First-principles data

When a lithium dopant on a niobium site in AlRu₂Nb in Fm-3m, #225 (sublattice concentration 1/8) is calculated with OFR2, the energy of substitution is 2.5 eV.

We ran rVV10 on a chlorine dopant on a sulfur site (site 1 of 8) in SnZr₂HfS₈ in P3m1, #156 (sublattice concentration 1/24) (remark: doubtful) and found that its energy of substitution is -0.3 eV.

When Te substituting for Cl in BaH2O7Cl2 in C2/c (1 in 4) is calculated with r2SCAN+D4, the energy of substitution is -1.8 eV.

We ran r2SCAN+SOC on a tellurium dopant on a phosphorus site (site 3 of 3) in GaIn₅P₃As₃ in Pmm2, #25 (sublattice concentration 1/6) (remark: doubtful: it includes the strain energy of another functional's geometry) and found that its energy of substitution is 0.8 eV.

When a manganese dopant on a tantalum site in AlNb₂Ta in P4/mmm, #123 (sublattice concentration 1/8) is calculated with PET-OMat-S (machine-learned potential), the energy of substitution is 0.6 eV.

We ran GGA-PBEsol on a rhodium dopant on an iridium site in InIrCa₂N in P4/mmm, #123 (sublattice concentration 1/6) and found that its energy of substitution is 0.0 eV.

We ran PET-OMat-S (machine-learned potential) on a mercury dopant on a cadmium site in Cd₂Mg₂CsAs₃ in Pmmm, #47 (sublattice concentration 1/8) and found that its energy of substitution is 0.4 eV.

We ran GGA-PBEsol on a cadmium dopant on a zinc site (12-fold site) in Zn₈Pd₄Y in C2/m, #12 (sublattice concentration 1/16) and found that its energy of substitution is 0.4 eV.